DFT results

reaction P2* → 2 P* on Ru/Si-terminated CsCl-type RuSi(110); r2SCAN+rVV10//rev-vdW-DF2 (remark: not checked against measurements); ΔE$_{rxn}$ (species adsorbed separately) 0.07 eV
the reaction SiICH2CHCH2* → CH2CHCH2* + SiI* on Si-terminated PtSi(011) (axes b < a < c); rev-vdW-DF2 (remark: not checked against measurements); ΔE$_{rxn}$ (species adsorbed separately) 0.22 eV
amorphous SiO2 with 4.1 OH per nm², etch step (*O)3SiF + H2O(g) + H2O(g) → (*O)2SiF(OH) + *OH + H2O(g) (H2O breaking the Si-O back bond, with a second H2O as the proton's relay), at the Si that starts bonded to F at 1.58, O at 1.60, O at 1.61 and O at 1.63 Å, whose 1.61 Å bond breaks, 1.45 nm² cell; r2SCAN+rVV10 (remark: not checked against measurements; one patch of a glass that a learned potential made; one site of one small amorphous model; other bonds change too; the reference surface relaxed to a lower form; the surface is metastable, as it has a lower form); relative energy of the separated products (separated reactants = 0) -1.34 eV; ΔE$_{rxn}$ from isolated reactants to adsorbed products (before desorption) -1.90 eV; energy required to desorb the volatile reaction product 0.56 eV
decomposition of adsorbed CH$_3$NCCH$_2$ to adsorbed CH$_3$N and adsorbed CH$_2$C on Al/Sc-terminated Al$_3$Sc(111); rev-vdW-DF2 (remark: not checked against measurements); ΔE$_{rxn}$ (species adsorbed separately) -0.52 eV
AlH(CH$_3$)$_2$* → Al(CH$_3$)$_2$* + H* on Al/Ni-terminated NiAl(110) with 8.5 preadsorbed CO per nm², supercell area of 0.94 nm²; optB88-vdW//rev-vdW-DF2 (remark: this method puts whole depositions too far uphill; the products may have a lower form, or attract); ΔE$_{rxn}$ (species adsorbed separately) -0.19 eV
clean (0001) surface of ruthenium, reaction RuO4 → RuO3* + O* at a full inhibitor layer of methanesulfonic acid (bound by MeSO3H → CH3SO3* + ½ H2; 5.7 per nm²), less one molecule per cell,, surface cell area 1.57 nm²; rev-vdW-DF2//r2SCAN+rVV10 (remark: not checked against measurements; its electronic state is in doubt; the inhibitors move aside, over an unknown barrier); ΔE$_{rxn}$ (separated reactants → adsorbed products) -2.64 eV
(CH$_3$)$_3$CNH$_2$(ads) → CH$_3$C(CH$_2$)(CH$_3$)NH$_2$(ads) + H(ads) on the W(110) surface; r2SCAN+rVV10//rev-vdW-DF2 (remark: not checked against measurements); ΔE$_{rxn}$ (species adsorbed separately) -0.83 eV
bare Mo(110), reaction PhPO3H2 → C6H6O3P* + H* (by O-H scission; PhPO3H2 = phenylphosphonic acid), 1.12 nm² cell; r2SCAN+rVV10 (remark: not checked against measurements); ΔE$_{rxn}$ (separated reactants → adsorbed products) -6.14 eV